Computed values

formula; symmetry; system; method; calculated HOMO-LUMO energy gap ΔE_HL [eV]
FrZnAs; P63/mmc; neutral Li interstitial, 24-atom cell; DFT-r2SCAN; 0.000